With PBE+U, we obtain for a two-dimensional crystal of nickel monoxide (remark: doubtful: the run may have ended in a false, metastable or unconverged electronic or spin state) an electron work function of 4.9 eV.
With DFT-r2SCAN, we obtain for a sheet of MoReSe4 (-0.8% uniaxial strain in its plane, at right angles to a shortest lattice vector) an electron work function of 4.4 eV.
With DFT (LDA), we obtain for a two-dimensional crystal of MnFeBr4 (manganese iron bromide) (in-plane uniaxial ε = +4%, ⊥ shortest lattice translation, other dimensions kept constant) an electron work function of 5.6 eV.
With DFT-r2SCAN, we obtain for a two-dimensional crystal of WVS4 (tungsten vanadium sulfide) (isotropic in-plane strain of +1.6%) an electron work function of 6.0 eV.
Calculations on a two-dimensional crystal of germanium with PBE+D3(BJ) (remark: doubtful) yield an electron work function of 4.4 eV.
Calculations on a two-dimensional crystal of vanadium(IV) telluride with DFT-HSE06 (remark: doubtful: this k-mesh is coarse for a metal) yield an electron work function of 5.2 eV.
With WC, we obtain for a two-dimensional crystal of tungsten telluride (in-plane uniaxial ε = +4%, ⊥ shortest lattice translation, other dimensions kept constant) an electron work function of 4.5 eV.
Calculations on a two-dimensional crystal of tantalum(IV) sulfide with WC yield an electron work function of 6.0 eV.